Calculated properties

According to MACE-MPA-0+D3(BJ) (machine-learned potential), ZnAl2O4 spinel [Fd-3m] has an enthalpy of formation of -2.84 eV atom⁻¹. Experiment gives it a formation enthalpy of -493.6 kcal/mol (gahnite, 298 K).
According to MACE-MPA-0 (machine-learned potential), AgCu3O2 (silver copper oxide) [No. 166] has a lowest optical-branch frequency at the BZ center (negative for an imaginary mode) of 57.32 cm-1.
According to rev-vdW-DF2, a two-dimensional (2D) nanosheet of alpha-PbO (2 monolayers) has an ionization energy of 4.52 eV.
At the DFT-PBEsol level, Sn substituting for Al (next to 8 Al, 3 Nb and 1 Ta) in TaNbAl6 [C2/m] (1 in 18) shows an a-axis lattice constant of 9.393 angstrom, a cell parameter along the b axis of 3.850 angstrom, a cell length c of 7.703 angstrom, a mean distance between the dopant and its 12 nearest neighbours of 2.882 angstrom and a per-atom volume change ΔV/V0 of 1.681 %.
According to PET-OMAD-S (machine-learned potential), AgCuZn3 intermetallic [No. 156] has a polycrystalline shear modulus in the Voigt-Reuss-Hill approximation of 30.68 GPa, a modulus of elasticity (Hill average) of 83.08 GPa, an elastic modulus C11 of 135.6 GPa, an elastic modulus C12 of 80.70 GPa, an elastic modulus C13 of 58.75 GPa and an elastic modulus C33 of 188.6 GPa.
At the DFT-PBEsol level, neutral antisite antimony on the zinc sublattice in ZnMgGe2Sb4 [No. 82] (pure-element reservoirs, 32-atom supercell) (remark: doubtful) shows an energy of formation of 1.24 eV.
At the DFT-PBE level, mercury incorporated on the aluminum sublattice in LaYAl2O6 (lanthanum yttrium aluminum oxide) [No. 44] (1 out of 8) shows an a-axis lattice constant of 5.389 angstrom, a cell parameter along the b axis of 7.802 angstrom, a cell length c of 5.418 angstrom, a mean distance between the dopant and its 6 nearest neighbours of 2.202 angstrom and a per-atom volume change ΔV/V0 of 5.276 %.
According to MACE-MPA-0 (machine-learned potential), the (001) surface of Pt3Au [C2/c] (6.9 Å film) has a surface energy γ of 1.29 J m⁻².